Within HSE06, La5P3Te (R3m, no. 160) is found to have a formation energy from the elements of -1.63 eV per atom.

ZnSn2Sb2 (P222) was studied in r2SCAN+rVV10, where its total magnetic moment per atom equals 0.00 μB/atom.

Within r2SCAN, CuGa3O6 (Cm, no. 8) is found to have a formation energy from the elements of -1.68 eV per atom.

Cu6WO6F6 (R-3, no. 148) was studied in HSE06, where its calculated E_g (direct) equals 3.72 eV.

Nb3C2 (Fddd, no. 70) was studied in r2SCAN, where its bulk modulus B_0 equals 236 GPa.

Experiment gives MnSi (P213) a saturation moment per atom of 0.2 μB (B20, spontaneous moment per Mn; helimagnetic in zero field). Within PBEsol, B20 manganese monosilicide is found to have a total magnetic moment per atom of 0.46 μB/atom.

La2FeS4 (Pnma, no. 62) was studied in r2SCAN+rVV10, where its formation energy from the elements equals -1.89 eV per atom.

Within r2SCAN, Mg2Fe2Re2O9 (P-3c1, no. 165) is found to have a formation energy from the elements of -1.96 eV per atom.

Within r2SCAN, Na3BI6 (C2/m, no. 12) is found to have a density of 3.59 g/cm^3 and a cohesive energy E_c of 2.60 eV per atom.

Within r2SCAN, Hg2Ni2O7 (Fd-3m, no. 227) is found to have a density of 8.92 g/cm^3, an E_hull (compound itself excluded from the hull) of 147 meV atom⁻¹, a cohesive energy E_c of 3.23 eV per atom and a D(E_F) of 0.34 per eV per atom.

As measured, Y3Al5O12 (Ia-3d) has a shear modulus of 115.7 GPa (ceramic) and a Young's modulus of 283.6 GPa (ceramic). Within r2SCAN, Y3Al5O12 (Pm) is found to have a modulus of elasticity in shear of 76 GPa and a Young's modulus E of 192 GPa.

Within r2SCAN, Sr4Be4Si19 (I-43m, no. 217) is found to have a density of 3.02 g/cm^3 and a cohesive energy E_c of 4.27 eV per atom.

Within r2SCAN+U, Li3Fe(O2)3 (P6_322, no. 182) is found to have a density of 2.96 g/cm^3 and an E_hull (compound itself excluded from the hull) of 299 meV atom⁻¹.

Sr4SnO5 (Cm, no. 8) was studied in r2SCAN, where its formation energy from the elements equals -2.66 eV per atom.

Within r2SCAN, YMn2IrPd2 (Pmmm, no. 47) is found to have a total magnetic moment per atom of 0.04 μB/atom.

Within r2SCAN, BaScCo3 (P3m1, no. 156) (remark: the magnetic order is undecided) is found to have a maximum local magnetic moment of 1.91 Bohr magnetons, a saturation magnetisation μ_0M_s of 0.38 T, a magnitude of the spin polarization at the Fermi level of 46 % and an E(lowest non-FM order) − E(FM) of 1 meV per magnetic atom.

PdTiO2 (P-3m1, no. 164) was studied in r2SCAN+U, where its volume equals 13.3 Å3/atom.

NaCuTe (P4/nmm, no. 129) was studied in HSE06, where its calculated E_g (direct) equals 1.75 eV and its calculated band gap including spin-orbit coupling equals 1.52 eV.

Within r2SCAN, the (21-30) face of wurtzite beryllium selenide (P6_3mc, no. 186) is found to have a surface energy γ of 0.51 J m⁻².

Ni4AlS4 (P-43m) was studied in r2SCAN, where its volume equals 15.7 Å3/atom.

Within r2SCAN, Zn3GaN3 (Pnma) is found to have a total magnetic moment per atom of 0.00 μB/atom.

SrBiMn2ScO3 (I4mm, no. 107) was studied in r2SCAN, where its modulus of elasticity in shear equals 46 GPa and its Young's modulus E equals 117 GPa.

TiP-type HfAs (without spin polarization) was studied in r2SCAN+rVV10, where its volume equals 19.6 Å3/atom.

LiLu2TaO6 (Pmn2_1, no. 31) was studied in r2SCAN, where its volume equals 12.8 Å3/atom.